With DFT-r2SCAN, we obtain for a (100) film of CaAuGa (approximately 8 Å thick, indexed in the ordered unit cell, with Sr on the outermost Ca sites) a density of states N(E) averaged over approximately EF ± 0.2 eV of 0.528 states/eV per atom.

With DFT-PBEsol, we obtain for a (10-10)-oriented surface of TlNO2 (thallous nitrite) (P3121) (15.9 Å thick film) a VBM depth below vacuum of 5.25 eV.

Calculations on the (10-10) surface of Mn5Ni (P-62m) (14.8 Å film) with DFT-PBEsol (remark: doubtful) yield a surface energy σ of 3.28 J/m².

Calculations on Ca2Pd4ZnGe3 (P-4m2) with DFT-HSE06 yield a density of states N(E) averaged over approximately EF ± 0.4 eV of 0.394 states/eV per atom.

With DFT-HSE06, we obtain for a Zn substitutional on Pd (14-fold site) in Pd5AuIn3 (P63/mcm) (on 1 of 20 sublattice sites) a density of states N(E) averaged over approximately EF ± 0.4 eV of 0.287 states/eV per atom.

Calculations on N substituting for O (site 1 of 7) in Y3TaO7 (P-1) (1 in 28) with DFT-r2SCAN yield a substitution energy of 5.25 eV.

Calculations on a (1 1 0)-oriented surface of Rh2NiAl3 (P4/mmm) (8.4 Å thick film) with r²SCAN+SOC yield an electron work function of 4.85 eV.

Calculations on a neutral Ti-on-Ta antisite (site 1 of 2) in Ti3Ta2Ru4Co (P4mm) (40-atom cell) with DFT-HSE06 yield a density of states N(E) averaged over approximately EF ± 0.4 eV of 0.594 states/eV per atom.